First-principles data

We ran r2SCAN+D3(BJ)-ATM on CaTiF6 (R-3m) and found that its volume is 11.9 A^3/atom. We ran optB88-vdW on RhNiCuGa (110) (F-43m) (6.1 Å thick layer) and found that its calculated Eg is 0.00 eV.